Simulation summary

* AlAs$_2$BGaInSb$_2$ [Pm]: HSE06 energy of mixing from AlInGaBAs4 and AlInGaBSb4 in the Pm structure 26.95 meV/atom